| formula | case | functional | remark | base-10 logarithm of the uptake rate on Mo(110) relative to ZrO2 at 250 °C |
|---|---|---|---|---|
| pristine Mo(110) against hydroxylated m-ZrO2(-111) carrying 4.5 μ-OH per nm² | initial uptake of MoCl5 after the inhibitor bis(dimethylamino)dimethylsilane (100 Pa; a layer with a one-molecule gap in each cell wherever it stays), p_precursor = 10 Pa | transition-state theory on r2SCAN+rVV10 (no better than guessing on published processes) | this method missed its lab check on sticking probabilities; first steps on ideal surfaces, not a film's selectivity; this approach missed its lab check on selectivity; uptake on Mo(110) is rough | 0.0 |